N12 gives a (100) slab of RhAu3Cu4 [C2/m] (10.0 Å slab) a work function φ of 4.5 eV.
AM05 predicts that the (010) surface of ScIn2GaN4 [C2/m] (6.4 Å film) has an ionization potential of 4.4 eV.